Computed values

We ran r2SCAN+rVV10//rev-vdW-DF2 on the surface reaction HCl_ad → Cl_ad + H_ad on Mo(110) in the presence of 10.7 preadsorbed O per nm² (1.12 nm² surface supercell) (remark: the same calculation in rev-vdW-DF2 missed its lab check on clean surfaces' barriers; the layer has a lower arrangement that the search missed; any barrier to entering the layer is left out; the saddle is mainly another motion than the bond's breaking) and found that its apparent activation energy relative to the gas-phase reactant is -0.22 eV.

When C on Ga's site in GaAl7N8 (space group Cm) (an ordered alloy) is calculated with r2SCAN, the net atomic charge of C from Bader analysis, defect charge state +1 is 1.03 e, the net atomic charge of C from Bader analysis, defect charge state 0 is 0.80 e and the net atomic charge of C from Bader analysis, defect charge state -1 is 0.20 e.